When ScAl<sub>3</sub>N<sub>4</sub> (P-43m, No. 215) is calculated with WC, the energy of mixing ΔE<sub>mix</sub> (reference states: AlN and ScN, both in space group F-43m) is 73.91 meV/atom.